Compound, Case, Theory, Remark, "Integral adsorption energy per HF, starting from the uncovered film (negative for exothermic uptake) [eV]"
a free-standing (112) film of 8 cation layers cut from tetragonal (P42/nmc) ZrO2, "indexed on a 3.6 × 3.6 × 5.2 Å cell, with 3 HF taken up on each face per 37 Å² cell", one-shot HSE06 on r2SCAN+rVV10 orbitals and geometries, not checked against measurements; the bare film is only metastable; it may have no barrier to the lower form; only metastable, -1.928